Cu (space group Fm-3m), Li on Cu's site at the top of the slip by 1/6[11-2] on (111) | r²SCAN | Q<sub>Bader</sub>(Li), site nearest the fault plane: 0.84 e | nearest-neighbour distance of Li at the site closest to the fault plane: 2.475 angstrom | QTAIM charge of Li at a site remote from the fault: 0.84 e | nearest-neighbor distance of Li far from the fault: 2.539 angstrom | relaxation volume far from the fault: 0.4 Å³
Si–Si bond breaking by HF attack on Si(SiH<sub>3</sub>)(OH)F-SiH<sub>3</sub> in water (cluster model for Si), plus 3 explicit H2O, etchant conc. 1 M, proceeding associatively | r2SCAN-D4/SMD//B3LYP-D4 (remark: this method missed its lab check; in ωB97M-V/SMD it lies below a neighboring minimum, so is no barrier from that side) | Gibbs free energy change at 25 °C from the isolated reactants to the third transition state (transfer of hydrogen): 45.7 kJ mol⁻¹
Cl on O's site in amorphous In-Ga-Zn oxide (In:Ga:Zn = 2:1:2), mean over sites, Fermi level at the conduction band minimum, against ½Cl2 and ½O2 | r²SCAN (remark: a learned potential made the glass; not checked against measurements; some of its traps are shallow in r2SCAN, and may ionise in a larger cell) | formation energy at charge -1: 3.64 eV
gas-phase reaction ZnMe(OiPr) → ZnHMe + Me2CO | PBE0-D3(BJ) (remark: not checked against measurements) | enthalpy of activation at 298 K (one step): 129.9 kJ mol⁻¹ | single-step entropy of the transition state relative to the reactants at 298 K and 1 bar: -8 J/(mol K)
bare CoSi2(111), ending in a Si-Co-Si trilayer, surface Si atom (bonded to 4 Co and 2 Si, and to Ta of the adsorbate; 1.5 Å below the adsorbate-free surface's top heavy atom) beside reacted TaCl5 (split into Cl3Ta (on Co and Si), Cl (on Si) and Cl (on Co and Si)), coverage 0.91 per nm² | r2SCAN ΔSCF on r2SCAN+rVV10 geometries (remark: its lab check passed, but had no case like this; other products may be lower) | Si 2p3/2 binding energy (referenced to the Fermi level, calibrated to one measured line): 99.29 eV | binding energy offset of the silicon 2p3/2 photoemission peak from the substrate's own peak: -0.10 eV | Si 2p3/2 CLS in the initial-state approximation, relative to the substrate peak: -0.09 eV | final-state component of the Si 2p3/2 CLS (referenced to the substrate line): -0.01 eV
rutile TiO2 with 2 Y for Ti and 1 O vacancy in 8 formula units, lowest arrangement found, (110) film clamped to the lattice of SnO2, space group Imm2, the ideal rutile cell's axes a ≤ b | PBEsol on r2SCAN+rVV10 geometries (remark: this method missed its lab check; for one orientation of the dopants) | electronic contribution to the permittivity along a: 5.39 | high-frequency dielectric constant along b: 5.39 | clamped-ion dielectric constant in the c direction: 5.94
gaseous GaCl2(SMe), name: dichloro(methanethiolato)gallium | ωB97M-V without VV10//ωB97X-D3(BJ) | dipole moment: 2.40 D
α-AlF3(01-12) with one added AlF3 unit, reaction Al* + 3 F* + H2(g) → AlHF2(g) + HF(g) at the added Al atom (originally bonded to 5 F), 1.92 nm² cell | RPBE//r2SCAN+rVV10 (remark: r2SCAN+rVV10 missed its lab check on which materials etch) | total reaction energy per atom removed: 3.24 eV
reaction Ir(EtCp)(chd)* → Ir(cyclo[C(CHCH3)CHCHCHCH])(chd)* + H* on Ir(111) precovered with 7.4 O per nm², 1.61 nm² cell, chd: 1,3-cyclohexadiene | harmonic transition-state theory on rev-vdW-DF2 (remark: this method missed its lab check on clean surfaces' barriers; includes a transfer of charge that depends on the cell, and is probably overstated; an adsorbed state may be short-lived; the barrier may be too high, as the path starts above the reactants' lowest state; may be too fast, as any rise to the separated fragments isn't counted) | log₁₀ of the forward rate constant k<sub>f</sub> (s⁻¹) at 200 °C: 2.8 | log₁₀ of the forward rate constant k<sub>f</sub> (s⁻¹) at 300 °C: 4.4 | log₁₀ of the forward rate constant k<sub>f</sub> (s⁻¹) at 400 °C: 5.6
the gas-phase dissociation phenol⁺ → Ph⁺ + OH | ωB97M-V//ωB97X-D3(BJ) (remark: not checked against measurements) | reaction energy for dissociation at 0 K: 4.55 eV
intermediate complex in the ligand exchange NbBr<sub>5</sub> + Al(CH<sub>3</sub>)<sub>2</sub>Cl → NbBr<sub>4</sub>Cl + Al(CH<sub>3</sub>)<sub>2</sub>Br in the gas phase, 2S+1 = 1, both reactant-side and product-side bonds present | PBE0-D3(BJ)//ωB97X-D3(BJ) (remark: not checked against measurements) | enthalpy at 298 K with respect to the infinitely separated reactants: -89.9 kJ mol⁻¹
the reaction C2H6* → C2H5* + H* on Hf/N-terminated HfN(100) | harmonic transition-state theory on r2SCAN+rVV10//rev-vdW-DF2 (remark: the same calculation in rev-vdW-DF2 missed its lab check on barriers; the program warned about an electronic state) | log₁₀ of the forward rate constant k<sub>f</sub> (s⁻¹) at 200 °C: 0.3 | log₁₀ of the forward rate constant k<sub>f</sub> (s⁻¹) at 300 °C: 2.3 | log₁₀ of the forward rate constant k<sub>f</sub> (s⁻¹) at 400 °C: 3.7 | log10 of the site-normalized backward rate constant in s⁻¹ at unit coverages, 300 °C: -2.4 | log10 of the reaction probability per incident gas molecule at 300 °C: -9.0
gaseous IrBr(CO)3, name: bromotricarbonyliridium | ωB97M-V//ωB97X-D3(BJ) | ground-state spin multiplicity (2S + 1): 1
gaseous TiCl3 | PBE0-D3(BJ) | dipole moment: 0.00 D | ε<sub>HOMO</sub>: -7.67 eV | computed HOMO/LUMO gap, ΔE<sub>H</sub>-L: 4.49 eV | ZPVE: 9.9 kJ mol⁻¹ | molar entropy under standard conditions of pressure, 298 K: 333 J/(mol K) | ω of the strongest IR band (harmonic): 503 cm-1
nitrided SiO2 on the polar faces of 4H-SiC, Si atom (bonded to 4 O at 1.60 to 1.63 Å; 4.6 Å from the defect's centre; 4.9 Å into the amorphous SiO2 from the interface at the Si face (0001) of 4H-SiC) at interstitial H (charge +1; 1.6 Å into the amorphous SiO2 from the interface at the Si face (0001) of 4H-SiC) in a stack | PBEsol ΔSCF on HSE06 geometries (remark: atoms' shifts narrowly missed their lab check; one small model of the interface; the frozen core made Si's shifts 12% too large in test molecules; includes this model's interface dipole) | Si 2p binding energy shift with respect to the average in the interior of defect-free 4H-SiC: 2.61 eV | Si 2p binding energy shift due to initial-state effects, relative to the line averaged over the 4H-SiC interior before the defect is introduced: 1.05 eV | Si 2p final-state shift with respect to the mean line in the interior of pristine 4H-SiC: 1.56 eV
low-density amorphous InGaZnO<sub>4</sub> (4.75 g/cm³), O atom (bonded to 1 In and 2 Ga at 1.85 to 2.04 Å), defect-free, melt-quenched sample 3 | LAK on r2SCAN geometries (remark: such values missed their lab check; a learned potential made the glass) | ¹⁷O quadrupolar coupling constant C_Q: 5.07 MHz
Ru(EtCp)2 adsorbed on amorphous SiO2 with 2.1 OSiMe3 and 2.1 OH per nm², not dissociated, surface concentration 0.69E14 cm-2 | r2SCAN+rVV10 (remark: one small patch, and a learned potential made the glass) | net Bader charge of the adsorbate: 0.06 e | vacuum-level change caused by the adsorbate: -0.25 eV
bare, unpassivated (0001) surface of the α polymorph of Al<sub>2</sub>O<sub>3</sub>, O atom (in C3H5O2; bonded to C; accepting an H bond from O) of reacted EtCOOH (split into C3H5O2 (on Al) and H (on O)), surface coverage 0.73 nm⁻² | r2SCAN ΔSCF on r2SCAN+rVV10 geometries (remark: other products may be lower) | O 1s binding energy (referenced to the vacuum level of the adsorbate-free surface, calibrated to one measured line): 537.03 eV | binding energy offset of the oxygen 1s photoemission peak from the substrate's own peak: 1.69 eV | O 1s CLS in the initial-state approximation, relative to the substrate peak: 1.12 eV | final-state component of the O 1s CLS (referenced to the substrate line): 0.57 eV
gaseous AlH2(OtBu), name: (tert-butoxo)dihydridoaluminium | B2GP-PLYP-D3(BJ)//ωB97X-D3(BJ) (remark: not checked against measurements) | vertical IE: 10.17 eV | adiabatic IP: 9.32 eV
Si(100)-(2×1) with one OH and one H on each dimer (OH all on the same side of the row) and adsorbed C<sub>2</sub>H<sub>4</sub>, coverage 0.85 per nm², reacted: 2 of its C on 1 Si, inserted into a surface bond, and in the surface 1 Si-Si bond opened | HSE06-D3//r2SCAN+rVV10 (remark: not checked against measurements; other products may be lower) | reaction energy for chemisorption from the gas, with reaction at the surface (negative = exothermic): -1.42 eV
Al adatom on free-standing monolayer phosphorene | rev-vdW-DF2 (remark: not checked against measurements) | binding energy of the free neutral atom to the sheet (positive if bound): 1.99 eV
IrS<sub>2</sub>⁻ formation by gas-phase elimination of atomic S from IrS<sub>3</sub>⁻ | ωB97M-V//ωB97X-D3(BJ) (remark: not checked against measurements) | reaction energy for dissociation at 0 K: 3.80 eV
hexagonal Ru (space group P6<sub>3</sub>/mmc), migration of a substitutional Ag impurity atom into a neighboring V_Ru, 2.7 Å hop along (1, 1, 0) in fractional coordinates | RPBE (remark: not checked against measurements) | migration barrier: 1.26 eV
(Ca, Ta)-codoped w-GaN with Ca on 33.3% and Ta on 16.7% of cation sites, zero stress, single Ga<sub>24</sub>Ca<sub>16</sub>Ta<sub>8</sub>N<sub>48</sub> SQS, lowest-energy unconstrained switching path found, 48 f.u. reversed | r2SCAN+rVV10 | transition-state volume per cation: 27.74 Å³ | c/a at the transition state: 1.510 | computed energy gap (at the transition state): 1.48 eV
breaking of the Al-Sb bond in a cluster model of AlSb, Al(OH)<sub>2</sub>(H<sub>2</sub>O)-SbH<sub>2</sub>, on reaction with HBr in the aqueous phase, with 3 extra waters treated explicitly, 1 mol L⁻¹ preassembled etchant, metal first coordinates the incoming group | ωB97M-V/SMD//B3LYP-D4 (remark: this method missed its lab check; includes the metal's uptake of water; the metal may hold too few waters) | G<sub>rel</sub> of the reactant complex (RC) at 25 °C, with the infinitely separated reactants set to zero: -15.7 kJ mol⁻¹ | ΔG of TS1 for Al-Br bond formation at 25 °C with respect to the separate reactants: -6.9 kJ mol⁻¹ | free energy of intermediate 1 (bond not yet cleaved, new ligand other than water bound to the metal) at 25 °C with respect to the separated reactants: -10.2 kJ mol⁻¹ | free energy of the second transition state (Al–Sb bond breaking) relative to the isolated reactants at 25 °C: 23.7 kJ mol⁻¹ | Gibbs energy of the second intermediate relative to the separated reactants (with the bond broken and a new group other than water on the metal, 25 °C): -8.0 kJ/mol | Gibbs free energy change at 25 °C from the isolated reactants to the third transition state (transfer of hydrogen): -6.6 kJ mol⁻¹
δ-Ga, DFT-r2SCAN optimised crystal structure | LAK + Boltzmann transport with a constant relaxation time (remark: the same calculation in r2SCAN missed its lab check on Hall coefficients for a constant mean free path; the mean Hall coefficient's sign depends on the scattering that is assumed) | ordinary low-field Hall coefficient R<sub>H</sub> for B ∥ a at 295 K (negative for electrons): 0.190 ×10⁻¹⁰ m³/C | low-field ordinary R<sub>H</sub> (295 K, H ∥ c): 1.68 ×10⁻¹⁰ m³/C | directional mean of the ordinary Hall coefficient for ω<sub>cτ</sub> ≪ 1 at 295 K (R<sub>H</sub> < 0 for electrons): 0.688 ×10⁻¹⁰ m³/C
free-standing ZrO<sub>2</sub> slab (parent phase: monoclinic P21/c, orientation: (010), cation layers: 6), pristine surface, (2×1) cell | one-shot HSE06 on r2SCAN+rVV10 orbitals and geometries (remark: not checked against measurements; the k-mesh can miss a band edge) | bulk-referenced electron affinity (average of the two surfaces): 3.50 eV
N on O's site with added H near the interface of amorphous Al2O3 on bixbyite In2O3(001), 2.5 Å into the bixbyite In2O3 from interface 1 | r²SCAN (remark: one site in one model; the passivant doesn't stay bonded at the defect; its depth differs with its charge; not checked against measurements) | dissociation energy for release of a free H atom, defect charge q = +1 in both initial and final states: 4.34 eV
amorphous Ta2O5 with 4.7 OH per nm², reaction [C6H6N]* + MoCl5 → Cl* + [C6H6N]MoCl4* at a full inhibitor layer of aniline (bound by aniline + OH* → C6H6N* + H2O; 3.9 per nm²), 1.27 nm² cell, gas at 10 Pa | transition-state theory on r2SCAN+rVV10 (remark: not checked against measurements; from a constrained structure, not a true saddle; its electronic state is in doubt; one patch of a glass that a learned potential made; the adsorbed precursor is ionized, so this holds only at about one per cell; the slab has a lower form; the top may be a constrained point on the way into the layer; with estimated vibrations) | activation energy for reaction out of the adsorbed state from the Arrhenius equation at 400 °C: 0.69 eV | base-10 logarithm of the Arrhenius A factor for reaction from the adsorbed precursor state in s⁻¹ at 400 °C: 12.7 | log10 of the rate constant from the adsorbed state in s⁻¹ at 400 °C: 7.5 | log10 of the site-normalised forward rate (s⁻¹) at 400 °C, reverse step neglected: 1.0
MgF<sub>2</sub>(110) slab, reaction Mg* + 2 F* + TMEDA(g) → Mg vacancy + MgF2(TMEDA)(g) (TMEDA = tetramethylethylenediamine) at a top Mg atom (originally bonded to 5 F), surface area of 1.58 nm² per cell | rev-vdW-DF2//r2SCAN+rVV10 (remark: not checked against measurements) | total reaction energy per atom removed: 3.36 eV
reaction Ni(dmap)2* → Ni(dmap)* + dmap* on Ni/Si-terminated NiSi(111), dmap: 1-dimethylamino-2-propoxide | harmonic transition-state theory on rev-vdW-DF2 (remark: this method missed its lab check on barriers; the surface itself rearranges; DFT didn't follow the whole path) | log₁₀ of the forward rate constant k<sub>f</sub> (s⁻¹) at 200 °C: 11.1 | log₁₀ of the forward rate constant k<sub>f</sub> (s⁻¹) at 300 °C: 11.5 | log₁₀ of the forward rate constant k<sub>f</sub> (s⁻¹) at 400 °C: 11.8 | log10 of the site-normalized backward rate constant in s⁻¹ at unit coverages, 300 °C: -16.8 | log10 of the reaction probability per incident gas molecule at 300 °C: 0.0
polar orthorhombic (Pca21) Hf0.5Zr0.5O2 with C on 12.5% of the cation sites, stress-free, one quasi-random Hf14Zr14C4O64 cell, single domain, axis 1 the long one and 3 along the polarization as counted from fluorite | r2SCAN+rVV10 (remark: functionals disagree widely) | piezoelectric tensor component e33 at fixed internal coordinates: 0.47 C m⁻² | internal-strain term of e33: -0.99 C m⁻²